First-principles data

Calculations on a (010)-oriented Au₂Sn₂Sr surface (space group P2₁/m) (6.9 Å film) with HSEsol yield a calculated band gap of 0.00 eV.
Calculations on ordered Sc₀.₅In₀.₅N (space group P3m1) with MS2 yield a calculated band gap of 1.38 eV.
Calculations on the (11-20) surface of CdIn4P4Se (space group R3m) (4.2 Å film) with HSE12 yield a calculated band gap of 2.75 eV.
With optPBE-vdW, we obtain for CmCl₃ (space group P6₃/m) a calculated band gap of 2.64 eV.